Compound & Symmetry & Case & Functional & Remark & Result \\
\hline
Mo3Si & Pm-3n & dissolved Zn, rich limits set by the pure elements or spontaneous vacancies, ignoring other compounds & RPBE on r2SCAN geometries & not checked against measurements & activation energy for interstitial diffusion at equilibrium under Mo-rich conditions, referenced to the most stable site 6.91 eV; activation energy for interstitial diffusion at equilibrium under Si-rich conditions, referenced to the most stable site 5.69 eV \\
Ni$_{3}$Si & Pm-3m, cubic & iridium impurity atoms dissolved, element-rich limits at μ$_{i}$ = μ$_{i}$(pure element) or where a vacancy formation energy reaches zero, other compounds neglected & PBEsol on r2SCAN geometries & not checked against measurements & activation energy for interstitial diffusion at equilibrium under Ni-rich conditions, referenced to the most stable site 4.89 eV; activation energy for interstitial diffusion at equilibrium under Si-rich conditions, referenced to the most stable site 5.60 eV \\
W$_{2}$C & P-31m, trigonal & zinc impurity atoms dissolved, element-rich limits at μ$_{i}$ = μ$_{i}$(pure element) or where a vacancy formation energy reaches zero, other compounds neglected & optB86b-vdW on r2SCAN geometries & not checked against measurements & activation energy for interstitial diffusion at equilibrium under W-rich conditions, referenced to the most stable site 4.33 eV; activation energy for interstitial diffusion at equilibrium under C-rich conditions, referenced to the most stable site 4.41 eV \\
TaN & P-6m2, hexagonal & iridium impurity atoms dissolved, element-rich limits at μ$_{i}$ = μ$_{i}$(pure element) or where a vacancy formation energy reaches zero, other compounds neglected & RPBE on r2SCAN geometries & not checked against measurements & activation energy for interstitial diffusion at equilibrium under Ta-rich conditions, referenced to the most stable site 9.09 eV; activation energy for interstitial diffusion at equilibrium under N-rich conditions, referenced to the most stable site 10.98 eV \\